First-principles data

Crystal; Space group; System; observed; Functional; Remark; Result
TiTaV2O5N; P1; -; -; r2SCAN+U; -; "calculated density 6.43 g cm⁻³; energy relative to competing phases 42 meV atom⁻¹"
Zr8Al4C11; R-3m; spin-orbit: if heavy; -; r2SCAN; -; "minimum over directions of the phonon-limited resistivity ρ at 300 K (r2SCAN, with SOC correction if any) 24.26 micro-ohm cm; ρ_max/ρ_min over directions (r2SCAN, SOC-corrected where applicable) 6.58; ρph(77 K) from Ziman's formula (r2SCAN, with any SOC correction) 2.12 micro-ohm cm; phonon-limited (1/ρ)(dρ/dT) at T = 300 K 0.497 % per K; electron transport relaxation time τtr at 300 K (Drude model, r2SCAN, incl. any SOC correction) 28.3 fs; unscreened plasma frequency (r2SCAN, spin-orbit corrected where applicable) 2.26 eV"
CuHgZnAlTe4; I-4; bands: hse06, direction: fastest, kelvin: 300, field: 100, length: 50, height: 0.6; -; ensemble Monte Carlo (on r2SCAN's valleys corrected by HSE06, with an input set by hand); with an input chosen by hand; "transient electron drift velocity averaged over the initial 50 nm at 100 kV/cm 4.26 10⁷ cm/s; electron drift mobility in the field direction from Monte Carlo simulation 1700 cm2/V·s"
V2BS; P6_3/mmc; -; -; PBEsol; -; "calculated density 5.36 g cm⁻³; energy relative to competing phases 164 meV atom⁻¹; density of states at the Fermi level 0.49 per eV per atom"
Li3AgIn4Se4S4; R3m; -; -; r2SCAN+rVV10; -; "calculated density 5.32 g cm⁻³; energy relative to competing phases 34 meV atom⁻¹; cohesive energy per atom 3.52 eV/atom"
NiPd3O8; R-3m; -; -; r2SCAN; -; mean atomic volume 12.3 Å^3/atom
Rb3NaBaW3O12; Ia-3; -; -; r2SCAN; -; "calculated density 5.06 g cm⁻³; cohesive energy per atom 5.65 eV/atom"
Sc2Au3Sb3; Imm2; -; -; HSEsol; -; "calculated direct band gap 0.84 eV; calculated density 9.05 g cm⁻³; energy relative to competing phases -52 meV atom⁻¹"
Ti5Ge2N8; R-3m; -; -; r2SCAN, from the optical spectrum; -; conduction-electron plasma energy 3.90 eV
MgSb3; Im-3m; -; -; r2SCAN+rVV10; -; formation energy from the elements -0.07 eV/atom
Ta2C; Pnnm; -; -; r2SCAN, from the optical spectrum; -; conduction-electron plasma energy 3.36 eV
Be3WN4; Pmn2_1; -; -; HSE06; -; calculated Eg 4.16 eV
In9S10; P-3m1; -; -; r2SCAN; -; magnetic moment 0.00 μB/atom
LiVS2; P63/mmc; -; -; r2SCAN; -; "G-modulus 52 GPa; modulus of elasticity in tension 122 GPa"
WSi2; Cccm; -; -; Boltzmann transport in two models of scattering (r2SCAN's bands fitted to HSE06's, with spin-orbit coupling); -; two-signed thermoelectric power at T = 600 K 50 uV/K
(101)-oriented ScAg3 surface; I4/mmm; -; -; r2SCAN; -; surface energy γ 1.32 J/m2
(01-11)-oriented BeB38As38Te surface; P3; -; -; r2SCAN; may be polar; surface energy γ 1.72 J/m2
4H-Ge; P63/mmc; -; "Ge (diamond cubic, Fd-3m): thermal conductivity = 58.6 W/(m K) (298 K); Ge (phase not stated): thermal conductivity = 60 W/(m K) (300 K, n-type, resistivity 1.89e-6 ohm m)"; r2SCAN; -; "κL along a at 300 K (BTE, r2SCAN) 46.42 W m⁻¹ K⁻¹; BTE-calculated b-direction phonon thermal conductivity κph at 300 K in r2SCAN 46.42 W m⁻¹ K⁻¹; c-axis phonon thermal conductivity κph at T = 300 K (Boltzmann transport equation, r²SCAN meta-GGA) 38.93 W m⁻¹ K⁻¹; phonon mean free path at 50% cumulative lattice thermal conductivity at 300 K (BTE, r2SCAN) 231.3 nm; lattice contribution to the thermal conductivity at 300 K (directional average, single isotope per element, r2SCAN + BTE) 49.67 W m⁻¹ K⁻¹; four-phonon scattering fraction for heat-carrying modes at 300 K from the Boltzmann transport equation with r2SCAN 7.3 %"
Cs4Pd; I4/mmm; -; -; r2SCAN+rVV10; -; magnetic moment 0.00 μB/atom
Au3NbTe4; Fmm2; -; -; HSE06; -; calculated Eg 0.79 eV
Lu3Se4; C2/m; -; -; r2SCAN+rVV10; -; mean atomic volume 24.8 Å^3/atom
MgHgAuAlO4; P2/m; -; -; DD-r2SCANH with spin-orbit coupling; -; calculated Eg 1.88 eV
Li3NiIr5Zn; Cm; -; -; PBEsol; -; "G-modulus 67 GPa; modulus of elasticity in tension 176 GPa"
Sr7Mn4O15; I4/mmm; -; -; r2SCAN+U; -; magnetic moment 0.00 μB/atom
NdN; P6_3mc; -; -; r2SCAN, at 0 K, by one route; -; spontaneous electric polarisation (Ps) 30.5 μC/cm2
CuGaSiP2S; P31; -; -; r2SCAN+rVV10; -; mean atomic volume 18.3 Å^3/atom
LiScSeS; P3m1; temperature: 300, grain: 20; -; Boltzmann equation in PET-MAD, on a structure that the potential relaxed and DFT didn't; -; mean phonon thermal conductivity κph at 300 K and 20 nm grain size from the Boltzmann transport equation with a machine-learned interatomic potential 3.34 W m⁻¹ K⁻¹
As2TeO8; Cc; -; -; HSE06; -; calculated Eg 3.50 eV
BiGeAsO6; P312; -; -; r2SCAN; -; energy relative to competing phases 14 meV atom⁻¹
ZrPd6In; Fm-3m; -; -; r2SCAN; -; formation energy from the elements -0.66 eV/atom
Re2RhB; Cmcm; -; -; r2SCAN; -; mean atomic volume 12.2 Å^3/atom
Zr3Al; Pm-3n; spin-orbit: if heavy; -; anisotropic Eliashberg theory in r2SCAN; -; anisotropic Eliashberg Tc (r2SCAN, with any spin-orbit correction) 6.3 K